First-principles data

According to TASK on r²SCAN geometries, bulk BAs (F-43m) in which Ge substitutes for 3.12% of the B (N_Ge = 1.1×10²¹ cm⁻³) (periodic array of neutral dopants, at the undoped r2SCAN lattice, no spin-orbit coupling) (remark: not checked against measurements) has a v<sub>doped</sub>/v<sub>undoped</sub> (band velocity at the Fermi surface, supercell folding corrected) of 0.97, an unfolded-band spectral weight at k<sub>F</sub> of 78 %, a Ge contribution to the band at the Fermi level of 8.6 % and a pre-doping band weight on the replaced atom at E<sub>F</sub> of 1.4 %.